Calculated properties

* Al$_2$GeSe(110) slab (No. 122), 4.1 Å slab: HSE06 ionization potential 5.53 eV
* HgZnSSe(11$\bar{2}$0) slab (No. 160), 6.0 Å slab: HSE06 ionization potential 6.26 eV
* RbLiSnCl$_6$(11$\bar{2}$0) slab (No. 149), 13.0 Å slab: r2SCAN ionization potential 6.76 eV
* ytterbium(II) bromide(110) slab (No. 58), 9.3 Å slab: HSE06 (remark: doubtful: two programs disagree under PBEsol; 4f levels left out) ionization potential 8.12 eV
* In$_8$TeS$_2$Se$_5$, neutral antisite selenium on the sulfur sublattice (site 2 of 2) in a sheet, 32 atoms per supercell: r²SCAN+D3(BJ)-ATM (remark: doubtful) ionization potential 6.07 eV
* RaCd2P2 (P-3m1), (11-20) surface, 4.4 Å film: r²SCAN+SOC ionization potential 3.91 eV
* Pb$_2$SnSSe$_2$(010) slab (No. 44), 12.0 Å slab: vdW-DF ionization potential 4.35 eV
* Hf$_3$Zr$_2$S$_2$Se$_8$ (No. 8), two-dimensional crystal, 2-layer-thick film: rVV10 ionization potential 5.78 eV
* Sn$_3$Ge$_2$Si(010) slab (No. 8), 8.6 Å slab, dangling bonds saturated with H: LDA ionization potential 4.71 eV
* SrTiN$_2$(100) slab (No. 129), 5.8 Å slab: HSE06 ionization potential 3.84 eV
* Cs$_2$HfCl$_4$Br$_2$(100) slab (No. 12), 12.7 Å slab: HSE06 ionization potential 6.94 eV
* MgAu$_2$F$_8$ (No. 12), two-dimensional crystal, 2-layer-thick film: r²SCAN+D3(BJ) ionization potential 8.43 eV
* Cu$_4$ZrS$_4$(001) slab (No. 121), 21.4 Å slab: MS0 ionization potential 5.86 eV
* Zn5S2SeTe2 (Cm), (010) surface, 4.0 Å film: LDA ionization potential 6.05 eV
* ordered Ge$_{0.4}$Si$_{0.6}$(110) slab (No. 15), 9.3 Å slab, dangling bonds saturated with H: r2SCAN ionization potential 4.89 eV
* GaBNP, two-dimensional crystal: PBEsol ionization potential 5.43 eV
* copper aluminum diselenide(11$\bar{2}$0) slab (No. 160), 9.9 Å slab: HSE06 ionization potential 5.61 eV
* SrRuPF(100) slab (No. 129), 4.0 Å slab: r²SCAN+SOC ionization potential 4.00 eV
* ordered InSe$_{0.75}$S$_{0.25}$, substitutional gallium impurity at the indium site (site 1 of 4) in a sheet, 25% Ga doping: PBEsol+D3(BJ) ionization potential 5.96 eV
* Pb$_3$SnSe$_4$(010) slab (No. 12), 4.3 Å slab: HISS+SOC ionization potential 5.30 eV
* BaZnP, (010) surface slab, ~12 Å thick, indexed on the ordered crystal's axes, outermost Zn replaced by Cu: HSE06 ionization potential 2.90 eV
* MgCdS2 (Pmmn), (010) surface, 13.2 Å film: WC ionization potential 5.21 eV
* Tl$_5$BiSe$_4$(010) slab (No. 12), 6.4 Å slab: PBEsol ionization potential 4.21 eV
* indium(III) sulfide (No. 36), two-dimensional crystal, 1L nanosheet: LDA ionization potential 6.83 eV
* RbLaSe$_2$(11$\bar{2}$0) slab (No. 166), 17.6 Å slab: r2SCAN ionization potential 4.42 eV
* Pb$_5$HgTe$_6$(010) slab (No. 12), 6.8 Å slab: HSE06 ionization potential 4.50 eV
* SnZrO$_3$ (No. 148), two-dimensional crystal, 1L nanosheet: rVV10 ionization potential 5.61 eV
* NiS6F2 (C2/m), sheet, 1 layer: LDA (remark: not the ground state) ionization potential 5.60 eV
* RhTeBr (No. 156), two-dimensional crystal, 3-layer-thick film: HISS (remark: doubtful) ionization potential 5.12 eV
* GdVO3 (Pnma), (100) surface, 8.4 Å film: HSE06 (remark: not the ground state) ionization potential 4.43 eV
* PbGeTeO$_6$(11$\bar{2}$0) slab (No. 149), 7.7 Å slab: r2SCAN ionization potential 7.43 eV
* silver selenide(001) slab (No. 62), 13.8 Å slab: HSE06 ionization potential 5.62 eV